Simulation summary

Formula; Space group; Method; Result; measured
IrRuBaAs2; I-4m2, no. 119; DFT (r2SCAN); "crystallographic density Dx 8.94 g/cm^3; decomposition energy (negative if stable) -34 meV atom⁻¹; atomisation energy per atom 5.06 eV atom⁻¹; D(EF) 0.43 per eV per atom"; -
alpha-Mg2P2O7; P21/c; DFT (r2SCAN); "crystallographic density Dx 3.09 g/cm^3; decomposition energy (negative if stable) -24 meV atom⁻¹; atomisation energy per atom 5.51 eV atom⁻¹"; density = 3.06 g/cm³ (monoclinic)
BaGe2; P4_332, no. 212; DFT (r2SCAN); "crystallographic density Dx 5.60 g/cm^3; decomposition energy (negative if stable) 50 meV atom⁻¹; atomisation energy per atom 3.85 eV atom⁻¹"; BaGe2 (orthorhombic BaSi2 type, Pnma): density = 5.14 g/cm³
BeMg15O16; R3m, no. 160; r2SCAN0; "crystallographic density Dx 3.64 g/cm^3; decomposition energy (negative if stable) 63 meV atom⁻¹"; -
Ag5W3V10Ti2; P4/nmm, no. 129; DFT (r2SCAN); "crystallographic density Dx 9.33 g/cm^3; atomisation energy per atom 4.74 eV atom⁻¹; D(EF) 0.933 per eV per atom"; -
Sr23LaPaTe7O48; P-1; r2SCANh; "crystallographic density Dx 5.60 g/cm^3; decomposition energy (negative if stable) 15 meV atom⁻¹"; -
ZnSrO2; P-4m2, no. 115; DFT (r2SCAN); "crystallographic density Dx 5.50 g/cm^3; decomposition energy (negative if stable) 151 meV atom⁻¹; atomisation energy per atom 4.41 eV atom⁻¹"; -
TaHfAlN4; P2_1/c, no. 14; DFT (r2SCAN); "crystallographic density Dx 10.13 g/cm^3; decomposition energy (negative if stable) 106 meV atom⁻¹; atomisation energy per atom 6.76 eV atom⁻¹; D(EF) 0.01 per eV per atom"; -
Cd5SeS4; I4/m; DFT (r2SCAN); "crystallographic density Dx 6.14 g/cm^3; decomposition energy (negative if stable) 90 meV atom⁻¹; atomisation energy per atom 2.68 eV atom⁻¹"; -
La4O4SeS2; Amm2; r2SCAN+rVV10; "crystallographic density Dx 5.68 g/cm^3; decomposition energy (negative if stable) 4 meV atom⁻¹; atomisation energy per atom 6.56 eV atom⁻¹"; -
ReTa3; Immm, no. 71; DFT (r2SCAN); "crystallographic density Dx 17.79 g/cm^3; decomposition energy (negative if stable) 16 meV atom⁻¹; atomisation energy per atom 8.15 eV atom⁻¹; D(EF) 0.65 per eV per atom"; -
Nb2HfCa2RbCsO10; P2_1/c, no. 14; DFT (r2SCAN); "crystallographic density Dx 5.49 g/cm^3; decomposition energy (negative if stable) 2 meV atom⁻¹; atomisation energy per atom 6.20 eV atom⁻¹"; -
ThPtGe; F-43m; DFT (r2SCAN); "crystallographic density Dx 11.43 g/cm^3; decomposition energy (negative if stable) 122 meV atom⁻¹; atomisation energy per atom 6.25 eV atom⁻¹"; -
NaCl-type LaN; -; DFT (r2SCAN); "crystallographic density Dx 6.80 g/cm^3; atomisation energy per atom 5.88 eV atom⁻¹"; density = 6.9 g/cm³ (X-ray density), cohesive energy = 6.26 eV per atom
Nb2O5; P4/n, no. 85; DFT (r2SCAN); "crystallographic density Dx 4.46 g/cm^3; atomisation energy per atom 6.71 eV atom⁻¹"; Nb2O5 (phase not stated): density = 4.55 g/cm³, cohesive energy = 6.79 eV per atom
Mn4Bi2O17; P-1, no. 2; r2SCAN+rVV10; "crystallographic density Dx 4.54 g/cm^3; decomposition energy (negative if stable) 249 meV atom⁻¹; atomisation energy per atom 4.08 eV atom⁻¹"; -